Simulation summary

* CeTiSbO6 [P312]: HSE06 calculated electronic band gap 2.49 eV
* SbTeAt [C2/m]: r²SCAN+rVV10 main component Vzz of the EFG tensor at At -49.6 ×10²¹ V/m², electric field gradient asymmetry η at the astatine nucleus 0.76
* La2ZnSn [P4/mmm, tetragonal]: r2SCAN V/N 28.9 Å3/atom
* MnFeCoSb [F-43m]: r2SCAN reflectance (λ = 450 nm) 54 %, reflectance (λ = 550 nm) 52 %, reflectance (λ = 633 nm) 43 %, reflectance (λ = 650 nm) 42 %
* Zr2MnZn [P4/mmm, tetragonal]: r2SCAN occupation n_4d per Zr atom 3.4, barycentre of the filled part of the Zr 4d band referenced to the Fermi energy -1.84 eV, occupation n_3d per Mn atom 5.6, barycentre of the filled part of the Mn 3d band referenced to the Fermi energy -2.64 eV, occupation n_3d per Zn atom 9.9, barycentre of the filled part of the Zn 3d band referenced to the Fermi energy -7.29 eV
* Sr3Al2Si2 [Immm]: r2SCAN stiffness coefficient c11 121 GPa, stiffness coefficient c12 16.8 GPa, stiffness coefficient c13 22.0 GPa, stiffness coefficient c22 78.6 GPa, stiffness coefficient c23 24.1 GPa, stiffness coefficient c33 93.5 GPa
* MgPd2In [P4/mmm, tetragonal]: r2SCAN occupation n_4d per Pd atom 9.5, barycentre of the filled part of the Pd 4d band referenced to the Fermi energy -3.26 eV, occupation n_5s per In atom 1.1, barycentre of the filled part of the In 5s band referenced to the Fermi energy -6.63 eV, occupation n_5p per In atom 2.5, barycentre of the filled part of the In 5p band referenced to the Fermi energy -3.45 eV
* ordered Ba2SiTe2.5Se1.5 [P1, triclinic]: r²SCAN+rVV10 stiffness coefficient c24 13.0 GPa, stiffness coefficient c25 -0.3 GPa, stiffness coefficient c26 0.4 GPa, stiffness coefficient c34 -6.3 GPa, stiffness coefficient c35 -0.4 GPa, stiffness coefficient c36 0.7 GPa
* Na2ZnGeSe4 [I-4, tetragonal]: r²SCAN+rVV10 shifted to the HSE06 gap ordinary refractive index at 589 nm 2.51, nc(589 nm) 2.42
* FeTiMoO6 [P4_2nm, tetragonal]: HSE06 magnitude of the largest Fe magnetic moment within atomic spheres 3.57 μB
* YMgPd2 [Fm-3m, cubic]: r2SCAN plasma energy 6.40 eV, square root of the mean-square Fermi velocity 7.90 ×10⁵ m/s, ρλ 9.72 ×10⁻¹⁶ Ω m²
* Li5VO(PO4)2 [Ibam, orthorhombic]: r²SCAN+U slope of Eg versus pressure -12.9 meV/GPa, calculated dE_g/d ln V 1.15 eV, calculated dE_g^dir/d ln V 1.17 eV, d ln μ/d ln V of the magnetic moment μ 0.06, K 88.9 GPa